* alpha-Al2O3 in R-3c, interstitial Ru, charge -2, atom: Ru with 4 O at 2.03 to 2.62 Å and 5 Al at 2.18 to 2.62 Å, part of the defect: HSE06 ΔSCF on r2SCAN geometries (remark: such values missed their lab check, which had only other elements) Ru 3d core-level shift with respect to Ru_Al in the -1 charge state -3.98 eV
* 4H-carborundum, Ru interstitial, 4H polytype, charge +2, atom: Ru with 6 Si at 2.16 to 2.65 Å and 6 C at 2.19 to 2.22 Å, part of the defect: PBEsol ΔSCF on r2SCAN geometries (remark: such values missed their lab check, which had only other elements) Ru 3d core-level shift with respect to Ru_Si in the 0 charge state 1.51 eV
* monoclinic hafnium dioxide in P2_1/c, No. 14, Ru interstitial, charge 0, atom: Ru with 4 O at 2.08 to 2.11 Å and 3 Hf at 2.46 to 2.84 Å, part of the defect: r2SCAN ΔSCF (remark: such values missed their lab check, which had only other elements) Ru 3d core-level shift with respect to Ru_Hf in the -2 charge state -0.87 eV, initial-state component of the Ru 3d XPS chemical shift, referenced to ruthenium substituting for hafnium in the -2 charge state -0.25 eV, final-state contribution to the Ru 3d core-level shift relative to Ru on the Hf site in charge state -2 -0.62 eV